First-principles data

## HfTaN in P4/nmm, (001) surface, ending in N over Hf
DFT (r2SCAN) results
change in distance of the outermost N atoms from the slab midplane on relaxation: 0.02 Å

## Cu2Mg7O9 in P-1, (12-2) surface, ending in Cu2Mg7O9 over Cu2Mg7O9
DFT (r2SCAN) results
change in distance of the outermost O atoms from the slab midplane on relaxation: 0.05 Å
change in distance of the outermost Mg atoms from the slab midplane on relaxation: 0.00 Å
change in distance of the outermost Cu atoms from the slab midplane on relaxation: 0.07 Å

## Ag5 O4 P1 Te1(101) in P4/nmm, terminated by 2 O over O
DFT (r2SCAN) results
change in distance of the outermost O atoms from the slab midplane on relaxation: -0.12 Å

## Ba1 Ge3(0001) in P63/mmc, terminated by Ba1 Ge3 over Ba1 Ge3
DFT (r2SCAN) results
change in distance of the outermost Ba atoms from the slab midplane on relaxation: -0.32 Å
change in distance of the outermost Ge atoms from the slab midplane on relaxation: -0.24 Å

## beryllium telluride (BeTe) in F-43m, (110) slab, terminated by BeTe over BeTe
DFT (r2SCAN) results
change in distance of the outermost Be atoms from the slab midplane on relaxation: -0.48 Å
change in distance of the outermost Te atoms from the slab midplane on relaxation: 0.14 Å

## Nb1 Ni1 P2(101) in Pnma, terminated by NiP over Ni
DFT (r2SCAN) results
change in distance of the outermost Ni atoms from the slab midplane on relaxation: -0.28 Å
change in distance of the outermost P atoms from the slab midplane on relaxation: 0.16 Å

## Nb2RuB2 in P4/mnc, (001) surface, ending in half a plane of Nb over Ru
DFT (r2SCAN) results
change in distance of the outermost Nb atoms from the slab midplane on relaxation: -0.28 Å

## AgPtAsS2 in Cmc21, (010) surface, ending in Ag over S
DFT (r2SCAN) results
change in distance of the outermost Ag atoms from the slab midplane on relaxation: -0.45 Å

## α-NaFeO2-type SrHfN2(10-11), terminated by half a plane of Sr over N
DFT (r2SCAN) results
remark: The ionisation energy lies outside the usual range, so it may be wrong
change in distance of the outermost Sr atoms from the slab midplane on relaxation: 0.43 Å

## glaserite tripotassium sodium disulfate(0001), terminated by half a plane of K over O
DFT (r2SCAN) results
change in distance of the outermost K atoms from the slab midplane on relaxation: -0.21 Å

## palmierite-type barium phosphate(01-12), terminated by BaO over O
DFT (r2SCAN) results
change in distance of the outermost Ba atoms from the slab midplane on relaxation: -0.23 Å
change in distance of the outermost O atoms from the slab midplane on relaxation: 0.10 Å

## As2 Cu1 O8 Sr2(001) in C2/m, terminated by O over O and Sr
DFT (r2SCAN) results
change in distance of the outermost O atoms from the slab midplane on relaxation: -0.09 Å

## Ag1 Cr4 In1 Se8(110) in F-43m, terminated by Cr over 2 Se
DFT (r2SCAN) results
change in distance of the outermost Cr atoms from the slab midplane on relaxation: -0.21 Å

## scandium sulfate (Sc2(SO4)3) in R-3c, (0001) slab, terminated by Sc over 3 O
DFT (r2SCAN) results
change in distance of the outermost Sc atoms from the slab midplane on relaxation: -0.73 Å

## rock-salt germanium selenide(100), terminated by GeSe over GeSe
DFT (r2SCAN) results
change in distance of the outermost Ge atoms from the slab midplane on relaxation: -0.06 Å
change in distance of the outermost Se atoms from the slab midplane on relaxation: 0.06 Å

## Ge3SeS2 in P21/m, (100) surface, ending in Ge over Se and GeS
r²SCAN+rVV10 results
change in distance of the outermost Ge atoms from the slab midplane on relaxation: -0.11 Å

## YScN2 in P4/mmm, (110) surface, ending in YScN2 over YScN2
DFT (r2SCAN) results
change in distance of the outermost Y atoms from the slab midplane on relaxation: 0.05 Å
change in distance of the outermost Sc atoms from the slab midplane on relaxation: -0.20 Å

## Pt7Cu in Fm-3m, (110) surface, ending in half a plane of Pt over Pt3Cu
DFT (r2SCAN) results
change in distance of the outermost Pt atoms from the slab midplane on relaxation: -0.24 Å

## Pb6O4(BO3)(NO3) in Pmmn, (010) surface, ending in Pb over Pb and 2 O
r²SCAN+rVV10 results
change in distance of the outermost Pb atoms from the slab midplane on relaxation: -0.28 Å

## Si4 Ti5(110) in P41212, terminated by Si4 Ti5 over 2 Si
DFT (r2SCAN) results
change in distance of the outermost Si atoms from the slab midplane on relaxation: 0.14 Å

## C7H9BrCuN in C2/c, (100) surface, ending in Cu over H
r²SCAN+rVV10 results
change in distance of the outermost Cu atoms from the slab midplane on relaxation: -0.67 Å

## beta′-AgZn(100) in Pm-3m, terminated by half a plane of Zn over Ag
DFT (r2SCAN) results
change in distance of the outermost Zn atoms from the slab midplane on relaxation: -0.27 Å

## YZn3 in Pnma, (100) surface, ending in Zn over Zn
DFT (r2SCAN) results
change in distance of the outermost Zn atoms from the slab midplane on relaxation: -0.25 Å

## Fe3 Hf2 V1(01-12) in R-3m, terminated by half a plane of VFe over Hf
DFT (r2SCAN) results
change in distance of the outermost Fe atoms from the slab midplane on relaxation: -0.29 Å
change in distance of the outermost V atoms from the slab midplane on relaxation: -0.04 Å